Fe2MnAl [I4mm], dilute Zn solute; r²SCAN (remark: it replaces Mn); heat of solution at saturation: 0.12 eV; change of volume: 1.4 Å³ per solute atom
arsenopyrite-type RhP2, substitutional Si impurity at the P site, 4e Wyckoff site, (x, y, z) = (0.17, 0.12, 0.81); DD-RSH-CAM; transition level above valence band (0/-1): 0.00 eV; transition level below conduction band (0/-1): 0.56 eV
Ca3 Ga2 N4 [C2/c, #15], Ga vacancy, growth conditions giving the lowest defect formation energy; r2SCAN with HSE06 band edges (remark: further charges may be stable); formation energy with Fermi level in mid gap: 2.47 eV
Al1 Cu1 Se4 Zn2 [I-42m, #121], substitutional Li impurity at the Zn site, growth conditions giving the lowest defect formation energy; r2SCAN with HSE06 band edges; formation energy with Fermi level in mid gap: 0.00 eV
Au1 Ca1 Mg4 (101) [Pmma, #51], top layer Ca, then Mg; r²SCAN; work function: 3.05 eV
InGeTe3 [R-3], As on Te's site; r2SCAN+rVV10 with HSE06 band edges; transition level above valence band (+1/-1): 0.43 eV; transition level below conduction band (+1/-1): 0.72 eV
Au1 Pd2 Sc4 Zn1 (0001) [R-3m, #166], top layer a half-occupied layer of Au, then Sc; r²SCAN; work function: 3.38 eV
Hg2 Mg1 S1 Se2 [Cmc2_1, #36], neutral S vacancy, μ_S at the S-rich limit; r2SCAN+rVV10; unrelaxed formation energy: 3.50 eV; change of net moment: 0.0 μB
CaSeO4 [I41/a], (112) surface, ending in O over O, O and O, from the bulk band edges; HSE06; electron affinity: 3.44 eV
ordered Cd0.5Zn0.5Te [P3m1, #156], antisite Te on the Zn sublattice; r2SCAN+rVV10 with HSE06 band edges (remark: further charges may be stable); transition level above valence band (+1/0): 0.21 eV; transition level below conduction band (+1/0): 1.47 eV; transition level above valence band (0/-2): 1.14 eV; transition level below conduction band (0/-2): 0.55 eV
Ba3 Mn1 Nb2 O9 (01-12) [P-3m1, #164], top layer a half-occupied layer of O, then BaNbO; r2SCAN+U; surface energy: 0.91 J/m²
ordered AgAlSe1.5S0.5 (110) [C2, #5], top layer Ag, then Se, from the bulk band edges; HSE06; ionization potential: 6.22 eV
C [Fd-3m, #227], interstitial Ga (Ga_i) diffusion, diamond-cubic, +1 charge state; r²SCAN; migration barrier (along [0 1 1]): 3.51 eV; upper bound on the migration barrier (in all three dimensions): 3.55 eV
Gd0.75Er0.25VO4 [I4_1/amd, #141], disordered solid solution; r²SCAN; energy of formation: -3.27 eV per atom
baddeleyite (ZrO2), pair made of a substitutional Al impurity at the Zr site and a substitutional Mg impurity at the Zr site; PBE0 (remark: the host may rearrange around Al_Zr–Mg_Zr(+2); the host may rearrange around Al_Zr–Mg_Zr(+1)); transition level above valence band (+2/+1): 0.73 eV
Ge1 Sb2 Te4 [R3m, #160], Te self-interstitial, growth conditions giving the lowest defect formation energy; r2SCAN+rVV10 with HSE06 band edges; formation energy with Fermi level in mid gap: 2.55 eV